Simulation summary

GGA-PBEsol run on monoclinic Na2ScTiSe4 in #10 finished: spin polarisation near the Fermi level = 75.08 %, largest spin moment on one atom = 0.723 μB
AM05 run on orthorhombic RuPd2Au6 in #71 finished: spin polarisation near the Fermi level = -55.71 %
HLE17 run on CuCrO4 in Cmcm finished: spin polarisation near the Fermi level = -91.65 %, largest spin moment on one atom = 0.548 μB
PBEsol+U run on hexagonal DyCo3B2 in #191 finished: spin polarisation near the Fermi level = 1.73 %, largest spin moment on one atom = 4.999 μB
TM run on tetragonal FeCo4In5 in #123 (remark: doubtful) finished: spin polarisation near the Fermi level = -14.03 %
GGA-PBEsol run on rhombohedral Ti2VCr2N5 in #160 finished: spin polarisation near the Fermi level = -6.09 %, largest spin moment on one atom = 2.221 μB
TM run on Ta3MnFe2 in P4/mmm finished: spin polarisation near the Fermi level = 60.03 %
GGA-PBEsol run on hexagonal EuPd5 in #191, in the EuNi5 lattice finished: spin polarisation near the Fermi level = 70.08 %, largest spin moment on one atom = 6.364 μB